Computed values

Within TM, Ag2In2SSe3 (space group C2) (remark: doubtful: this method may have relaxed the cell to another structure than the given one) is found to have an electron band mass of 0.12 mₑ.
A manganese atom occupying an yttrium lattice site in rhombohedral Y₃ScO₆ (space group R3̄) (8.33% Mn) was studied in r²SCAN+rVV10, where its total spin magnetic moment of the cell equals 4 Bohr magnetons and its largest on-site spin moment equals 3.482 Bohr magnetons.
the (1 0 0) tetragonal AuCu₂SiS₄ surface (space group I4̄2m) (13.4 Å film) was studied in r²SCAN-L, where its N(E) within ~0.2 eV of EF equals 0.654 states/eV per atom.
Within GGA-PBEsol, tetragonal Nb₇Ru (space group I4/mmm) is found to have a formation energy from the elements of -0.13 eV/atom.
The (001) surface of Pd5Ag2 (space group C2/c) (10.7 Å film) was studied in HSE, where its work function equals 4.69 eV.
monoclinic InAl₄N₂P₃ (space group Cm) was studied in r²SCAN, where its calculated energy gap equals 0.23 eV.
Within GAM, tetragonal Ag₂CuSnSe₄ (space group I4̄) is found to have a N(E) within ~0.4 eV of EF of 0.573 states/eV per atom.
Within r²SCAN, an iodine atom occupying a tellurium lattice site (6-fold site) in a sheet of Bi₃Te₄ (25% I) (remark: doubtful) is found to have a work function of 4.43 eV.